First-principles data

When SrCo2As2 in I4/mmm is calculated with r2SCAN meta-GGA, the V/N is 18.1 Å³ per atom.
We ran r2SCAN meta-GGA on Ni2LuSi2 in I4/mmm, no. 139 (under uniaxial strain of -1% in the [100] direction) and found that its V/N is 14.2 Å³ per atom.
When Sn2AlCuO6 in R3, no. 146 is calculated with OFR2, the electronic DOS in a window of about ±0.2 eV centered on the Fermi energy is 0.696 states/eV per atom.
When Sc4SiO8 in C2/m, no. 12 is calculated with optB86b-vdW, the theoretical E_g^dir is 3.688 eV.
We ran HSE06 hybrid DFT on Hf4CN3 in I4/mmm, no. 139 and found that its ΔH_f is -1.65 eV per atom.
When Cd2Ag2K2Se3S in P1, no. 1 is calculated with r2SCAN meta-GGA (remark: doubtful: the cell and its end members may not have kept one structure), the formation energy referenced to the P2/c phases of KAgCdSe2 and KAgCdS2 is 1.081 meV/atom.
When ZrAl2O5 in Cmcm, no. 63 is calculated with r2SCAN meta-GGA, the V/N is 11.1 Å³ per atom.
When InY3N in Pm-3m, no. 221 is calculated with r2SCAN meta-GGA, the maximum phonon frequency at Γ (simulation cell) is 406.7 cm-1, the Hill-averaged Poisson ratio is 0.198, the longitudinal wave velocity of the polycrystalline aggregate is 5.605 km s⁻¹, the v_t (polycrystal) is 3.441 km s⁻¹ and the Debye temperature from elastic constants is 402.0 K.
When AgHg2GaSe4 in I-42m is calculated with DFT-LDA, the ΔH_f is -0.30 eV per atom.
When SrCaAg2Cu2Si4 in C222 is calculated with RPA@r2SCAN, the ΔH_f is -0.25 eV per atom.
When Pb2SbBr in R-3m, no. 166 is calculated with mBEEF, the ΔH_f is -0.43 eV per atom.
We ran r2SCAN meta-GGA on IrLiTe2 in P6_3/mmc, no. 194 and found that its lowest q = 0 optical phonon frequency ν_opt (minus sign if imaginary) is -64.07 cm-1.
When SbInSe2Te in Cm, no. 8 is calculated with rVV10, the theoretical electronic band gap is 0.00 eV.
We ran HSE06 hybrid DFT on Hg3CdS4 in R3m, no. 160 (at p = 0.5 GPa) and found that its theoretical E_g^dir is 0.723 eV.
We ran r2SCAN meta-GGA on NbZrSi2 in P2_1/m, no. 11 and found that its theoretical density is 6.065 g cm⁻³, its nearest-neighbor distance averaged over all atoms is 2.550 Å, its unit cell dimension a is 5.179 Å, its cell length b is 3.763 Å, its c is 6.753 Å and its lattice parameter β (conventional cell) is 91.41 deg.
When BiLa3Sc4O12 in P1, no. 1 (under biaxial strain of +2% in the (001) plane) is calculated with r2SCAN+D3(BJ)-ATM, the average high-frequency dielectric constant is 4.803 and the static refractive index n(0) averaged over directions is 2.192.
When Al5PSb4 in I-4, no. 82 (cell parameters taken from Ga5PSb4) is calculated with r2SCAN meta-GGA, the nearest-neighbor distance averaged over all atoms is 2.515 Å and the mean distance d_avg of the 4 nearest atoms from the Al site is 2.597 Å.
When Na2PbSnCl6 in R3 is calculated with HSE06 hybrid DFT, the theoretical E_g^dir is 4.338 eV.
When Au2InScSe3S in P1 is calculated with DFT-LDA, the electron effective mass is 0.49 m₀.
We ran GGA-PBEsol on VHfO4 in I4_1md, no. 109 and found that its electronic DOS in a window of about ±0.4 eV centered on the Fermi energy is 0.355 states/eV per atom, its DOS spin polarization near E_F is 93.58 %, its shear modulus (VRH average) is 99.85 GPa, its Young's modulus (Voigt–Reuss–Hill average) is 260.8 GPa, its maximum phonon frequency at Γ (simulation cell) is 795.0 cm-1 and its largest on-site spin moment is 0.847 μ_B.
We ran r2SCAN meta-GGA on WZn2CaAs4 in I-42m, no. 121 and found that its theoretical density is 5.355 g cm⁻³, its nearest-neighbor distance averaged over all atoms is 2.472 Å, its unit cell dimension a is 6.122 Å, its c is 10.83 Å and its mean distance d_avg of the 4 nearest atoms from the Ca site is 2.869 Å.
When Zn3Ag3PdCo2Sc3 in Imm2, no. 44 is calculated with r2SCAN meta-GGA, the ΔH_f is -0.27 eV per atom.
We ran GGA-PBEsol on PdZr2Sb3 in P-4m2, no. 115 and found that its ρ_ph(300 K) in the ab plane is 28.13 μΩ cm, its phonon-limited resistivity along the c axis at 300 K is 185.0 μΩ cm, its electron-phonon coupling constant λ is 0.454 and its electron mean free path at 300 K is 5.503 nm.
When Bi3SbSe6 in R3m is calculated with rVV10, the V/N is 29.5 Å³ per atom.